Compound, Space group, Method, Mean density of states in a window of roughly ±0.4 eV centred on EF [states/eV per atom]
Cu3ZnO4, P-43m, MS-B86bl, 0.945